DFT results

trigonal ZrSn2Se6 [P-31m] by rVV10 (remark: doubtful: it relaxed to a cell whose proportions differ from the given one's by over 8%) → formation enthalpy -0.57 eV atom⁻¹
ferroelectric LiNbO3 [R3c], Si_Li defect, 1 in every 8 substituted by PBEsol0 → theoretical largest energy gap near the Fermi level 3.791 eV, total magnetic moment per cell 3 Bohr magnetons, maximum atom-resolved spin moment 0.408 Bohr magnetons; vs measured: undoped LiNbO3 (R3c): optical gap 3.8 eV (optical absorption)
tetragonal HfTi4NbN6 [P4mm] by r2SCAN meta-GGA → mean density of states in a window of roughly ±0.4 eV centred on EF 0.403 states/eV per atom
SnPtO4 [C2/m], sheet, 3 layers by OFR2 (remark: doubtful) → effective mass of electrons 0.70 m_0